Task: estimate the MACE-MPA-0 (machine-learned potential) result for Fe2AsTe [P63/mmc, No. 194].
Answer: volume per atom 16 Å^3/atom

Task: estimate the PET-OMAD-S+D3(BJ) (machine-learned potential) result for Al2Se3S2 [Cm, No. 8] (under uniaxial strain of +2% in the [010] direction).
Answer: volume per atom 21 Å^3/atom

Task: estimate the r2SCAN+rVV10 result for NbTe (niobium telluride) [P63/mmc, No. 194].
Answer: volume per atom 22 Å^3/atom

Q: What does HISS give for La4AsTe7 [P-4m2, No. 115]?
A: The volume per atom is 31 Å^3/atom.

Q: What does GGA-PBEsol give for alpha-NiMoO4 [C2/m, No. 12] (biaxially strained by +2.4% in the (001) plane)?
A: The volume per atom is 12 Å^3/atom.

Task: estimate the r²SCAN result for AlGa3P4 [P3m1].
Answer: volume per atom 20 Å^3/atom

Q: What does HSE give for Ir4ZnGa3 [R-3m]?
A: The volume per atom is 14 Å^3/atom.

Task: estimate the vdW-DF-C09 result for TaPCl [Cm, No. 8] (biaxially strained by -1% in the (001) plane).
Answer: volume per atom 18 Å^3/atom

Task: estimate the HSE result for the Cr-Sn compound CrSn3 [I4/mmm, No. 139].
Answer: volume per atom 24 Å^3/atom

Q: What does GGA-PBEsol give for FeAg3F7 [Cmmm]?
A: The volume per atom is 14 Å^3/atom.

Task: estimate the GGA-PBEsol result for the La-Cu compound La3Cu [Imm2, No. 44].
Answer: volume per atom 28 Å^3/atom

Q: What does r²SCAN give for the Fe-Co-Ni compound FeCoNi3 [Imm2, No. 44]?
A: The volume per atom is 11 Å^3/atom.

Q: What does SevenNet-0 (machine-learned potential) give for KVCl6 (potassium vanadium chloride) [F-43m, No. 216] (under uniaxial strain of -1% in the [111] direction)?
A: The volume per atom is 31 Å^3/atom.

Task: estimate the HSE result for the Pd-Ag-Zn-Cd compound PdAgZnCd [F-43m, No. 216].
Answer: volume per atom 17 Å^3/atom

Task: estimate the PET-OMat-S+D3(BJ) (machine-learned potential) result for B2S2O9 [C2, No. 5] (external pressure of 6 GPa).
Answer: volume per atom 10 Å^3/atom

Q: What does GGA-PBEsol give for In3Ga4SbAs6 [Cm, No. 8] (biaxially strained by +2% in the (001) plane)?
A: The volume per atom is 27 Å^3/atom.